Computed values

Task: estimate the HSE06 result for hexagonal Al3Cu2Sr (No. 191).
Answer: bulk modulus 76 GPa